Compound  System  Method  Remark  Result
intermediate, Ge-Si cleavage in GeH₂(SiH₃)-SiH₃ by H2O (aq), cluster model of SiGe  4 further explicit waters, in pure water, direct path with no adduct; at this point: with the bond broken and a new group on the center  ωB97M-V/SMD//B3LYP-D4  -  IAO net charge q(Ge) of the central atom 0.61 e; intrinsic atomic orbital (IAO) charge of the departing silicon -0.27 e
third transition state in the aqueous cleavage of the Ge-H bond of GeH3-H by OH⁻ with N(CH3)4⁺  3 further explicit waters, etchant at 1 mol/L, its parts already together, associative path; at this point: H transfer  ωB97M-V/SMD//B3LYP-D4  a structure keeps a stray imaginary mode  IAO net charge q(Ge) of the central atom 0.78 e; intrinsic atomic orbital (IAO) charge of the departing hydrogen -0.46 e